DFT results

We ran DFT (r2SCAN) on Y4TeSSe4 in Cm and found that its Y$_{2}$SSe$_{2}$–Y$_{2}$TeSe$_{2}$ mixing energy (C2/m endmembers as reference) is -1.069 meV/atom.